Task: estimate the r²SCAN on r²SCAN+rVV10 geometries result for a surface W atom (bonded to 10 W, and to O of the adsorbate; level with the adsorbate-free surface's top heavy atom; one of 5 alike) beside reacted O3 (split into 3 × O (on W)) on clean W(110) (surface concentration Γ = 0.88 nm⁻²) (remark: other products may be lower).
Answer: W Bader charge (ground state) 0.36 e, QTAIM charge of W in the presence of the core hole, including the hole's charge -0.18 e and full span of initial-state W 4f7/2 XPS shifts within the set of like atoms (highest − lowest) 0.26 eV